Calculated properties

| formula | space group | system | functional | remark | result |
|---|---|---|---|---|---|
| Pt3ZrSr2Sb4 | P-4m2 | +2.4% (001) biaxial strain | TM | - | DOS within ~0.2 eV of E_F 0.431 states/eV per atom; mean in-plane stress (negative in compression) 2.185 GPa |
| Cu2Ru3Si5 | R-3m | - | N12 | - | DOS within ~0.2 eV of E_F 0.557 states/eV per atom |
| Ag5Ba | P6/mmm | - | PBEsol | - | DOS within ~0.2 eV of E_F 0.488 states/eV per atom |
| SnGePb4 | Cm | - | WC | - | DOS within ~0.2 eV of E_F 0.227 states/eV per atom |
| GaAg2Ca3 | P4/mmm | -2% (100) biaxial strain | HISS | - | DOS within ~0.2 eV of E_F 0.546 states/eV per atom; mean in-plane stress (negative in compression) -1.337 GPa |
| Co3IrN | Pm-3m | - | HSE06 | - | DOS within ~0.2 eV of E_F 0.252 states/eV per atom; DOS spin polarization near E_F -69.99 %; maximum local spin moment 1.961 Bohr magnetons |
| CuCoY4S2 | Amm2 | ε_biax = +3% in the (001) plane, all other strains zero | r2SCAN | - | DOS within ~0.2 eV of E_F 0.642 states/eV per atom; E_strain 22.34 meV atom⁻¹; mean in-plane stress (negative in compression) 5.351 GPa |
| BaRu2SiP | I4mm | -3% uniaxial strain along [001] | r2SCAN | - | DOS within ~0.2 eV of E_F 0.392 states/eV per atom; E_strain 3.424 meV atom⁻¹; σ_uniaxial (tensile > 0) -1.916 GPa |
| ordered Sn0.375Ge0.375Si0.25 | R3m | - | PBEsol | - | DOS within ~0.2 eV of E_F 0.164 states/eV per atom |
| FeSi | Pm-3m | ε_[001] = -1%, uniaxial | MS2 | - | DOS within ~0.2 eV of E_F 0.086 states/eV per atom; E_strain 1.351 meV atom⁻¹; σ_uniaxial (tensile > 0) -4.812 GPa |
| ordered Ba0.5Ca0.5Ta0.5Nb0.5O3 | F-43m | ε_[001] = +2%, uniaxial | HISS+SOC | - | DOS within ~0.2 eV of E_F 0.229 states/eV per atom; E_strain 4.570 meV atom⁻¹; σ_uniaxial (tensile > 0) 5.735 GPa |
| W2MoCo3 | Pmm2 | +1.2% biaxial strain in the (010) plane | r2SCAN | - | DOS within ~0.2 eV of E_F 1.111 states/eV per atom; E_strain 2.678 meV atom⁻¹; mean in-plane stress (negative in compression) 2.791 GPa |
| TiCoCuZn | F-43m | - | PBEsol | - | DOS within ~0.2 eV of E_F 0.878 states/eV per atom; average v_F 2.898 10⁵ m/s; DOS spin polarization near E_F -0.11 %; Voigt–Reuss–Hill shear modulus 49.67 GPa; isotropic Young's modulus in the Voigt–Reuss–Hill (VRH) scheme 135.7 GPa; elastic modulus C11 195.7 GPa |
| ordered CuSn0.5Ge0.5O3 | Pmm2 | -1.5% (001) biaxial strain | PBEsol+D3(BJ) | - | DOS within ~0.2 eV of E_F 0.482 states/eV per atom |
| PtCo2FeN | P4/mmm | at 6 gigapascals | PBEsol | - | DOS within ~0.2 eV of E_F 0.853 states/eV per atom; DOS spin polarization near E_F -54.53 %; maximum local spin moment 2.533 Bohr magnetons; MAE (positive for easy axis) -0.040 meV atom⁻¹; magnetocrystalline anisotropy energy density (positive for an easy axis) -0.619 MJ/m³; orbital magnetic moment of the most magnetic element 0.033 Bohr magnetons |
| Ga2Mn2Y2B | C2/m | ε_biax = +1% in the (100) plane, all other strains zero | r2SCAN | - | DOS within ~0.2 eV of E_F 0.599 states/eV per atom; E_strain 2.701 meV atom⁻¹; mean in-plane stress (negative in compression) 2.490 GPa |
| C16 CuAl2 | - | - | OFR2 | - | DOS within ~0.2 eV of E_F 0.336 states/eV per atom |
| Mo3Se4 | R-3m | constrained to the Bi3Se4 lattice | optB86b-vdW | - | DOS within ~0.2 eV of E_F 0.809 states/eV per atom |
| B2 AgMg | Pm-3m | - | PBEsol | - | DOS within ~0.2 eV of E_F 0.284 states/eV per atom; average v_F 12.87 10⁵ m/s |
| CoCrGe | P-62m | - | r2SCAN | doubtful: it relaxed to a cell whose proportions differ from the given one's by over 8% | DOS within ~0.2 eV of E_F 0.514 states/eV per atom; DOS spin polarization near E_F 57.76 %; Voigt–Reuss–Hill shear modulus 68.09 GPa; isotropic Young's modulus in the Voigt–Reuss–Hill (VRH) scheme 178.1 GPa; elastic modulus C11 262.3 GPa; elastic modulus C12 102.9 GPa |
| Zn2Cu2Pd | R-3m | - | WC | - | DOS within ~0.2 eV of E_F 0.241 states/eV per atom |
| Ge2Te3 | P-31m | ε = +1.5% along [0001], all other strain components zero | rev-vdW-DF2 | - | DOS within ~0.2 eV of E_F 0.448 states/eV per atom; E_strain 0.655 meV atom⁻¹; σ_uniaxial (tensile > 0) 0.502 GPa |
| AlW3Nb3Ti | R3 | - | PBEsol | - | DOS within ~0.2 eV of E_F 0.642 states/eV per atom |
| CoLaSi2 | Cmcm | - | HLE17 | - | DOS within ~0.2 eV of E_F 0.589 states/eV per atom; DOS spin polarization near E_F 8.61 %; maximum local spin moment 0.783 Bohr magnetons |
| CuPt5P | P4/mmm | +0.75% (001) biaxial strain | vdW-DF-C09 | - | DOS within ~0.2 eV of E_F 0.787 states/eV per atom; E_strain 1.980 meV atom⁻¹; mean in-plane stress (negative in compression) 2.480 GPa |
| NbS2 | - | two-dimensional (2D) nanosheet, uniaxial ΔL/L_0 = +1% along the in-plane direction orthogonal to a shortest lattice vector | r2SCAN | - | DOS within ~0.2 eV of E_F 0.634 states/eV per atom; E_strain 0.704 meV atom⁻¹; uniaxial membrane stress (negative in compression) 0.828 N/m |
| Ag8Ta | I4/mmm | - | PBEsol | - | DOS within ~0.2 eV of E_F 0.612 states/eV per atom; Voigt–Reuss–Hill shear modulus 32.88 GPa; isotropic Young's modulus in the Voigt–Reuss–Hill (VRH) scheme 90.95 GPa; elastic modulus C11 168.4 GPa; elastic modulus C12 88.58 GPa; elastic modulus C13 128.7 GPa |
| SnSb | R3m | - | r²SCAN+rVV10 | - | DOS within ~0.2 eV of E_F 0.090 states/eV per atom; Voigt–Reuss–Hill shear modulus 16.28 GPa; isotropic Young's modulus in the Voigt–Reuss–Hill (VRH) scheme 41.14 GPa; elastic modulus C11 72.94 GPa; elastic modulus C12 24.60 GPa; elastic modulus C13 14.60 GPa |
| Cd3Ag2Au4 | C2/m | -0.8% (010) biaxial strain | r²SCAN+D3(BJ) | - | DOS within ~0.2 eV of E_F 0.290 states/eV per atom; E_strain 1.156 meV atom⁻¹; mean in-plane stress (negative in compression) -1.282 GPa |
| Cu5Ta3 | Cmmm | - | LDA (VWN) | - | DOS within ~0.2 eV of E_F 0.791 states/eV per atom |
| Zr3Se2Te4 | P-3m1 | - | HSE06+D3(BJ) | - | DOS within ~0.2 eV of E_F 0.210 states/eV per atom |
| IrRe3 | Pm-3m | - | LDA+SOC | - | DOS within ~0.2 eV of E_F 0.736 states/eV per atom; average v_F 5.341 10⁵ m/s |